With DFT-r2SCAN, we obtain for hexagonal ordered Si0.5Ge0.5 (P63/mmc, #194) (remark: doubtful) a DOS near E_F (about ±0.2 eV) of 0.324 states/eV per atom.
With DFT-PBEsol, we obtain for monoclinic IrPdNi2Si4 (Pm, #6) (biaxially strained by -1% in the (010) plane) a DOS near E_F (about ±0.2 eV) of 0.281 states/eV per atom, a strain energy per atom of 1.519 meV per atom and a mean in-plane normal stress in the tension-positive convention of -1.996 GPa.
Calculations on monoclinic TaW5Mo2 (Pm, #6) (biaxially strained by -1% in the (010) plane) with rev-vdW-DF2 yield a DOS near E_F (about ±0.2 eV) of 0.453 states/eV per atom.
Calculations on nickel (Ni) with DFT-PBE yield a DOS near E_F (about ±0.2 eV) of 1.698 states/eV per atom, a Fermi velocity averaged over the Fermi surface of 2.772 10⁵ m/s, a spin polarization ratio near the Fermi energy of -79.83 %, a G_VRH of 93.45 GPa, a Hill Young's modulus E_H of 241.9 GPa and an elastic stiffness coefficient c11 of 273.9 GPa. In experiments on it, the shear modulus is 77 GPa (annealed), the Young's modulus is 200 GPa (fcc) and the C11 is 247 GPa (fcc).